Compound & Symmetry & Functional & DOS near E_F (about ±0.4 eV) [states/eV per atom] & G_VRH [GPa] & Hill-averaged Young's modulus [GPa] & max. Γ phonon freq. (computed cell) [cm^-1] & Energy of mixing ΔE_mix (reference states: AgGeSiP3 and AgGeSiAs3, both in space group Cm) [meV per atom] & Poisson's ratio ν_H in the Hill approximation \\
\hline
AgGeSiAsP2 & P1 & r2SCAN meta-GGA & 0.135 & 33.06 & 87.02 & 487.6 & 6.153 & 0.316 \\